According to r2SCAN, a neutral K vacancy in K2NiPbN6O12 [Fm-3] (44-atom cell) has a mean outward relaxation of the nearest neighbours around the defect of 0.140 Å and a maximum displacement of a host atom from its unrelaxed position of 0.215 Å.

At the PBEsol level, ZrNbSb [Fmmm] shows an elastic Debye temperature θ_D of 277.4 K.

According to r2SCAN, Mo substituting for Mn (14-fold site) in LaMn12 [I4/mmm] (4.17% Mo) (remark: doubtful) has a DOS near E_F (about ±0.4 eV) of 0.814 states/eV per atom, a spin polarization around the Fermi energy of 3.95 %, a net spin magnetisation per cell of 4.788 μ_B and a largest on-site spin moment of 3.915 μ_B.

At the r²SCAN+SOC level, AgCuAl3 [P-3m1] shows a DOS near E_F (about ±0.4 eV) of 0.258 states/eV per atom.

At the r2SCAN level, V_{C}^{0} (site 3 of 3) in SnSi5C3Ge3 [Pmm2] (48-atom supercell) shows a mean outward relaxation of the nearest neighbours around the defect of -0.056 Å and a maximum displacement of a host atom from its unrelaxed position of 0.268 Å.

At the HSE06 level, YbNi2Si2 [Fmmm] shows a theoretical band gap of 0.0 eV.

According to EV93, Ag2PdCoF6 [P-1] has a magnetic moment per atom of 0.3 μB per atom.

At the PBEsol level, HgBi2 [P-3m1] (remark: doubtful: it relaxed to a cell whose proportions differ from the given one's by over 8%) shows a mean atomic volume of 31 Å^3/atom.

At the r2SCAN level, a (010) surface slab of PtCoGe (~9 Å thick, indexed on the ordered crystal's axes) shows a WF of 5.0 eV.

At the PET-OMat-S (machine-learned potential) level, Ta substituting for Nb in Nb2IrRh [P4/mmm] (1 in 16) shows an energy of substitution of -0.2 eV.

According to HSE06, benitoite-type BaSi4O9 has a theoretical largest energy gap near the Fermi level of 6.190 eV and a theoretical energy separation between the highest filled and lowest empty states of 6.190 eV.

According to PBEsol, Pd_{Ag} (site 6 of 6) in Ag2Cu [P3m1] (site fraction 1/24) has an energy of substitution of -0.4 eV.